Computed values

formula, case, method, remark, "Eth (thermochemical, 0 K) [eV]"
gas-phase dissociative electron attachment e⁻ + B(OEt)3 → B(OEt)2⁻ + OEt, -, B2GP-PLYP-D3(BJ)//ωB97X-D3(BJ), not checked against measurements; a structure keeps a stray imaginary mode, 5.37
the gas-phase dissociative ionization e⁻ + Lu(OH)3 → Lu(OH)2 + OH⁺ + 2 e⁻, -, ωB97M-V//ωB97X-D3(BJ), not checked against measurements, 18.16
gas-phase dissociative ionization e⁻ + SiBr(OMe)2 → SiBr(OMe) + OCH3⁺ (rearranged) + 2 e⁻, -, ωB97M-V//ωB97X-D3(BJ), not checked against measurements, 9.85
polar dissociation of an isolated CF3CO molecule to CF3⁻ and CO⁺ by electron impact, parent molecule: trifluoroacetyl radical, B2GP-PLYP-D3(BJ)//ωB97X-D3(BJ), not checked against measurements, 12.61
electron-impact cracking of MnCl3 gas to MnCl2⁺ + Cl + 2e⁻, -, CCSD(T)//ωB97X-D3(BJ), not checked against measurements; spin-contaminated, 12.37
electron-induced heterolytic cleavage SF3Cl → SF2Cl⁺ + F⁻ in the gas phase, -, B2GP-PLYP-D3(BJ)//ωB97X-D3(BJ), not checked against measurements, 8.42
dissociative electron attachment to gas-phase MnS2 yielding MnS⁻ + S, -, ωB97M-V//ωB97X-D3(BJ), not checked against measurements; spin-contaminated; a ground state's spin is unsure, 1.19
gas-phase DEA pathway from GaCl3(OH2) to Cl plus a GaCl2(OH2)⁻ ion consisting of weakly bound subunits, -, r²SCAN-D4//ωB97X-D3(BJ), not checked against measurements, 1.45
the gas-phase dissociative ionization e⁻ + ZnHMe → ZnMe⁺ + H + 2 e⁻, -, CCSD(T)//ωB97X-D3(BJ), not checked against measurements, 10.64
the gas-phase dissociative ionization e⁻ + WOBr4 → WOBr3⁺ + Br + 2 e⁻, -, PBE0-D3(BJ)//ωB97X-D3(BJ), not checked against measurements, 9.91
gas-phase dissociative ionization e⁻ + Te(SiMe3)F → TeF + SiMe3⁺ + 2 e⁻, -, ωB97M-V//ωB97X-D3(BJ), not checked against measurements, 8.92
gas-phase dissociative ionization e⁻ + AlH2(vinyl) → AlH(vinyl) + H⁺ + 2 e⁻, -, r²SCAN-D4//ωB97X-D3(BJ), not checked against measurements, 17.05
electron-impact cracking of SnCl3(O2CH) gas to SnCl2(O2CH)⁺ + Cl + 2e⁻, -, ωB97M-V//ωB97X-D3(BJ), not checked against measurements, 11.42
gas-phase dissociative ionization e⁻ + Zn(nPr) → Zn + nPr⁺ (rearranged) + 2 e⁻, -, r²SCAN-D4//ωB97X-D3(BJ), not checked against measurements, 7.77
electron-impact cracking of GeH2(OH) gas to GeH(OH)⁺ + H + 2e⁻, -, ωB97M-V//ωB97X-D3(BJ), not checked against measurements, 10.74
the gas-phase dissociative ionization e⁻ + C2HF → C2F + H⁺ + 2 e⁻, parent molecule: fluoroacetylene, B2GP-PLYP-D3(BJ)//ωB97X-D3(BJ), this method's mean absolute error is over its lab check's limit, 19.33
the gas-phase dissociative ionization e⁻ + Hf(EtCp) → Hf⁺ + EtCp + 2 e⁻, -, r²SCAN-D4//ωB97X-D3(BJ), not checked against measurements; an atom's spin-orbit lowering may be too small, 10.75
the gas-phase ion-pair formation e⁻ + CrO2HEt → Cr(O)HEt⁺ (rearranged) + O⁻ + e⁻, -, B2GP-PLYP-D3(BJ)//ωB97X-D3(BJ), not checked against measurements; the double hybrid and the other functionals disagree; spin-contaminated, 12.24
gas-phase dissociative electron attachment e⁻ + MnMe2 → MnMe⁻ + CH3, -, B2GP-PLYP-D3(BJ)//ωB97X-D3(BJ), not checked against measurements, 1.90
gas-phase electron-impact dissociative ionization ReCl3 + e⁻ → Cl⁺ + ReCl2 + 2e⁻, -, CCSD(T)//ωB97X-D3(BJ), not checked against measurements, 16.04
electron-impact cracking of AlBrI2 gas to AlI2⁺ + Br + 2e⁻, -, r²SCAN-D4//ωB97X-D3(BJ), not checked against measurements, 11.35
gas-phase dissociative ionization e⁻ + SiCpCl2 → SiCl2⁺ + Cp + 2 e⁻, -, PBE0-D3(BJ)//ωB97X-D3(BJ), not checked against measurements, 10.87
"process e⁻ + Mo(PF3)5 → Mo(PF3)4⁻ + PF3 (DEA, gas phase)", -, r²SCAN-D4//ωB97X-D3(BJ), not checked against measurements, -0.65
gas-phase dissociative ionization e⁻ + BaMe2 → BaMe + CH3⁺ + 2 e⁻, -, ωB97M-V//ωB97X-D3(BJ), not checked against measurements, 11.89